DFT results

B3 magnesium telluride
functional: DFT (PBEsol)
static dielectric constant: 7.9
observed: MgTe (β, wurtzite, P63mc): static permittivity = 6.1

moganite (silica), biaxially strained by +1.5% in the (100) plane
functional: DFT (PBEsol)
static dielectric constant: 4.5
observed: unstrained SiO2 (amorphous): static permittivity = 3.9 (298 K)

antimony phosphate (SbPO₄) (Cmcm)
functional: DFT (PBEsol)
static dielectric constant: 35.6

CsH₂PtRb (R3m)
functional: r2SCAN meta-GGA
static dielectric constant: 5.9

CdGaInSe₂Te₂ (C2), +1.2% uniaxial strain parallel to [001]
functional: r2SCAN meta-GGA
static dielectric constant: 10.8

Cl₆CsInK₂ (R3), under biaxial strain of +2% in the (0001) plane, other dimensions fixed
functional: DFT (PBEsol)
static dielectric constant: 6.6

LiMg2AlTe4 (I-42m), at 1.5 GPa
functional: DFT (PBEsol)
static dielectric constant: 8.0

CuAlSTe (Cc), +3% biaxial strain in the (001) plane, other dimensions held
functional: DFT (PBEsol)
remark: doubtful
static dielectric constant: 11.3

vacancy-ordered double perovskite cesium hexabromostannate
functional: DFT (PBEsol)
remark: doubtful
static dielectric constant: 6.9

FrInO₂ (I4̄2d), +1% uniaxial strain parallel to [100]
functional: DFT (PBEsol)
static dielectric constant: 13.9

InGa5N6 (P31m)
functional: DFT (PBEsol)
static dielectric constant: 11.2

scheelite-type lutetium orthovanadate
functional: r2SCAN meta-GGA
static dielectric constant: 15.9

CuInMg₂S₄ (I4̄2m)
functional: DFT (PBEsol)
remark: doubtful
static dielectric constant: 8.8

Ba₄BrCl₃Se₂ (Cm), in the Sr₄Se₂BrCl₃ lattice
functional: r2SCAN meta-GGA
static dielectric constant: 7.7

Al₃As₃GaSb (Pmm2)
functional: DFT (PBEsol)
remark: doubtful
static dielectric constant: 13.2

AlK₃P₂ (Ibam), biaxially strained by +2.4% in the (001) plane
functional: DFT (PBEsol)
remark: doubtful
static dielectric constant: 11.7

barium oxide (BaO) (P6₃mc)
functional: DFT-LDA
static dielectric constant: 13.8
observed: BaO (cubic): static permittivity = 34 (at 1 MHz)

Cd2Zr3O8 (C2/m)
functional: DFT (PBEsol)
static dielectric constant: 19.1

K2CaH3F (Immm)
functional: PBEsol+D4
static dielectric constant: 14.2

K2AcLaS4 (P2/m)
functional: r2SCAN+D3(BJ)
static dielectric constant: 11.3

RaSnCl3F3 (P1)
functional: DFT (PBEsol)
static dielectric constant: 7.2

BaGaInS₄ (P4/nbm), in the SrGaInS₄ lattice
functional: DFT (PBEsol)
static dielectric constant: 10.1

CaMgRb₂Sb₂ (P4̄m2)
functional: SOGGA
remark: doubtful
static dielectric constant: 11.7

Ca2InSbO6 (C2/m)
functional: r2SCAN meta-GGA
static dielectric constant: 31.3